Calculations on reacted CF2 (turned into CHF2 (with H from the slab, on Hf and O)) on amorphous HfO2 with 6.7 OH per nm² (coverage 0.84 per nm²) with r2SCAN on r2SCAN+rVV10 geometries (remark: one small patch, and a learned potential made the glass; other products may be lower) yield a shift of the vacuum level by the adsorbate (relative to the adsorbate-free surface) of 0.16 eV.
With r2SCAN on r2SCAN+rVV10 geometries, we obtain for the adsorbed product of the step O-H* + Ti(OiPr)4 → O-Ti(OiPr)3* + iPrOH on hydroxylated monoclinic ZrO2(001), with 7.5 bridging OH per nm² (coverage 0.93 per nm²) (remark: the product may have lower forms) a shift of the vacuum level by the adsorbate (relative to the adsorbate-free surface) of -0.68 eV.